Simulation summary

1. triclinic W$_4$Ta$_2$Er$_4$TlRbO$_{24}$ (No. 2): PBE0 (remark: 4f moments left out) total magnetic moment per atom 0.00 μB per atom
2. orthorhombic copper cadmium platinum oxide (CuCdPt$_2$O$_6$) (No. 65): r²SCAN+rVV10 total magnetic moment per atom 0.00 μB per atom
3. hexagonal Ta-Fe-Co compound Ta$_2$Fe$_3$Co (No. 194): r²SCAN total magnetic moment per atom 1.37 μB per atom
4. trigonal strontium zinc fluoride (SrZn$_2$F$_6$) (No. 162): r²SCAN total magnetic moment per atom 0.00 μB per atom